Simulation summary

Within r2SCAN on r2SCAN+rVV10 geometries, a Sb atom (in C2H6O2Sb; bonded to 2 O, and to O of the surface) of the adsorbed product of the step O-Sb(OEt)2* + H2O → O-Sb(OH)(OEt)* + EtOH (earlier: Sb(OEt)3 binds at O-H and loses OEt as EtOH) on α-cristobalite SiO2 (101) with silanol number αOH = 4.9 nm⁻² (single silanols) (adsorbate coverage of 0.61 per nm²) (remark: the product may have lower forms; less sure, as electrons probably drifted into a level that the hole pulls down) is found to have a Bader charge on core-ionised Sb, counting the hole's positive charge of 2.37 e and a screening electrons gained by the adsorbate with the core hole (Bader count, which overstates charge transfer) of 0.23.
Within r2SCAN, a Sb dopant on an Os site in Al1 Os1 (Pm-3m, cubic) is found to have a Bader charge on Sb of -0.61 e, an atomic magnetic moment of antimony of 0 μ_B, a defect relaxation volume of 8.8 Å3, a shortest antimony-aluminum distance of 2.78 Å and a shortest antimony-osmium distance of 2.95 Å.
Within r2SCAN, antimony interstitial in amorphous Ti38B25N37 (relaxation started from the biggest holes in the network, averaged over sites) (remark: a learned potential made the glass) is found to have a q_Bader(Sb) at the energy minimum of -0.16 e, a Sb Bader volume at the local minimum of 24.1 Å3, a magnetic moment on Sb at its relaxed site of 0 μ_B and a shortest Sb–X distance (X = any atom), relaxed geometry of 2.29 Å.
Within r2SCAN, a pair made of substitutional S and substitutional Sb in diamond-cubic Ge (Fd-3m, cubic) (at the measured lattice, charge +1, atom: Sb with 3 Ge at 2.61 to 2.62 Å and 1 S at 3.31 Å, part of the defect) is found to have a ground-state Bader charge of Sb of 0.03 e.